rutile TiO2 (P42/mnm), Re on Ti's site, charge 0, spin 3/2, about D2h symmetry, nucleus: Re with 6 O at 2.00 Å, part of the defect and with the most spin by r2SCAN on HSE06 geometries (remark: transition-metal guests' couplings missed their lab check; the orbital term is left out, and may be large) => anisotropic ¹⁸⁷Re hyperfine constant b (A∥ = a + 2b) -1.75 MHz